[DFT (r2SCAN)] As2EuRu2 (I4/mmm): europium site moment = 6.82 μ_B, ruthenium site moment = -0.03 μ_B
[r2SCAN+rVV10] Cl7K3Pa (Cm): protactinium site moment = 0.92 μ_B
[DFT (r2SCAN)] BaGdO3 (R-3c): gadolinium site moment = 6.64 μ_B, oxygen site moment = -0.28 μ_B
[DFT (r2SCAN)] Ca2Ir2Mg (Immm): iridium site moment = 0.27 μ_B
[DFT (r2SCAN)] MnRhGa (P63/mmc): manganese site moment = 3.82 μ_B, rhodium site moment = 0.15 μ_B, gallium site moment = -0.07 μ_B
[DFT (r2SCAN)] LiTe2Ti (P-3m1): titanium site moment = 0.93 μ_B, tellurium site moment = -0.06 μ_B
[DFT (r2SCAN)] Co8Ga3Mn4Si (R-3m): silicon site moment = -0.07 μ_B
[DFT (r2SCAN)] BRh6Th2 (Fm-3m): thorium site moment = -0.03 μ_B, rhodium site moment = 0.17 μ_B
[DFT (r2SCAN)] CrMn2Ti (P4/mmm): titanium site moment = -1.10 μ_B, chromium site moment = -2.91 μ_B, manganese site moment = 3.20 μ_B
[DFT (r2SCAN)] Cu3FeS4 (I-42m): iron site moment = 3.27 μ_B
[DFT (r2SCAN)] Hf5MnCo6 (Immm): manganese site moment = 3.82 μ_B
[DFT (r2SCAN)] Be2F8NaZn (C2/m): zinc site moment = 0.18 μ_B